Simulation summary

Crystal, Case, Theory, Remark, Result
SiO2/Si(001) interface at a compressive biaxial strain of 1.5%, Si atom (bonded to 4 O at 1.60 to 1.62 Å; bonded to the added O; 0.3 Å into the Si from the interface) at interstitial O (charge 0; 0.1 Å into the Si from the interface) in a stack, PBEsol ΔSCF on HSE06 geometries, atoms' shifts narrowly missed their lab check; one small model of the interface; the frozen core made Si's shifts 12% too large in test molecules, "ΔBE(Si 2p) vs. the interior mean of defect-free Si 2.89 eV; Si 2p initial-state shift with respect to the average binding energy in the interior of the silicon without the defect 1.25 eV; total minus initial-state Si 2p binding energy shift, both relative to the interior average of the defect-free Si 1.64 eV"
HfO2 film on the Si(001) substrate, "Si atom (bonded to 1 H at 1.51 Å, 1 O at 1.65 Å and 2 Si at 2.39 to 2.42 Å; bonded to the added H; 0.1 Å into the Si from the interface) at an O vacancy with added 2 H (charge 0; at the interface) in a stack", r²SCAN ΔSCF on HSE06 geometries, atoms' shifts narrowly missed their lab check; one small model of the interface; the frozen core made Si's shifts 12% too large in test molecules, ΔBE(Si 2p) vs. the interior mean of defect-free Si 1.23 eV
monoclinic HfO2, "silicon-lithium pair (Si_Hf–Li_i), charge +1, atom: Si with 5 O at 1.67 to 1.84 Å and 1 Li at 2.43 Å, part of the defect", r²SCAN ΔSCF, such values missed their lab check; the frozen core may make Si's shifts 10 to 20% too large, Si 2p core-level shift with respect to Si_Hf in the 0 charge state 0.32 eV; initial-state contribution to the Si 2p core-level shift relative to substitutional Si on the Hf site in charge state 0 0.51 eV; core-hole screening contribution to the Si 2p binding-energy shift with respect to substitutional Si_Hf with charge 0 -0.19 eV
SiO2 layer on the 4H-SiC(11-20) surface, Si atom (bonded to 3 O at 1.61 to 1.67 Å and 1 Si at 2.37 Å; 1.1 Å from the defect's centre; 2.1 Å into the amorphous SiO2 from the interface) at an O vacancy (charge -2; 2.0 Å into the amorphous SiO2 from the interface) in a stack, HSE06 ΔSCF, atoms' shifts narrowly missed their lab check; one small model of the interface; its carriers may lie in a trap of the stack's own; the defect has rebonded away from its first site; the frozen core made Si's shifts 12% too large in test molecules; includes this model's interface dipole; not converged with the cell's size, shift in the silicon 2p core-electron binding energy from its mean inside the pristine 4H-SiC -0.73 eV
Si3N4 on Si(001), Si atom (bonded to 4 Si at 2.36 to 2.51 Å; 4.2 Å from the defect's centre; 8.1 Å into the Si from the other interface) at interstitial H (charge -1; 8.1 Å into the Si from the interface) in a stack, PBEsol ΔSCF on HSE06 geometries, atoms' shifts narrowly missed their lab check; one small model of the interface; the frozen core made Si's shifts 12% too large in test molecules, "Si 2p chemical shift relative to the same atom in the absence of the defect -0.59 eV; Si 2p chemical shift due to initial-state effects, relative to the same atom in the defect-free system -0.49 eV; final-state component of the Si 2p CLS vs. the same atom in the defect-free cell -0.10 eV"
Si3N4 on polar-face Al0.25Ga0.75N, Si atom (bonded to 4 N at 1.71 to 1.81 Å; 1.8 Å from the defect's centre; 4.3 Å into the amorphous Si3N4 from the interface at the N face (000-1) of Al0.25Ga0.75N) at an N dangling bond (backed by two Si) (charge +1; 3.4 Å into the amorphous Si3N4 from the interface at the N face (000-1) of Al0.25Ga0.75N) in a stack, HSE06 ΔSCF, atoms' shifts narrowly missed their lab check; one small model of the interface; the defect has rebonded away from its first site; the frozen core made Si's shifts 12% too large in test molecules, Si 2p XPS peak shift toward higher binding energy from the average position inside the amorphous Si3N4 before the defect is introduced 0.67 eV
SiO2/Si0.5Ge0.5(001) system with the in-plane lattice parameter fixed to that of Si, Si atom (bonded to 3 O at 1.62 to 1.65 Å and 1 Si at 2.56 Å; 1.3 Å from the defect's centre; 1.7 Å into the amorphous SiO2 from the interface) at an O vacancy (charge 0; 2.2 Å into the amorphous SiO2 from the interface) in a stack, PBEsol ΔSCF on HSE06 geometries, atoms' shifts narrowly missed their lab check; one small model of the interface; the alloy is an ordered stand-in; the frozen core made Si's shifts 12% too large in test molecules; includes this model's interface dipole, "Si 2p BE shift (reference: mean line position inside defect-free Si0.5Ge0.5) 2.92 eV; silicon 2p chemical shift excluding final-state screening, referred to the average photoemission line inside the Si0.5Ge0.5 without the defect 1.49 eV; total Si 2p BE shift minus its initial-state part (ref. mean line inside defect-free Si0.5Ge0.5) 1.43 eV"
monoclinic ZrO2, "germanium-silicon pair (Ge_Zr–Si_Zr), charge 0, atom: Si with 4 O at 1.65 to 1.71 Å, part of the defect", PBEsol ΔSCF on r²SCAN geometries, such values missed their lab check; the frozen core may make Si's shifts 10 to 20% too large, Si 2p core-level shift with respect to Si_Zr in the 0 charge state -0.17 eV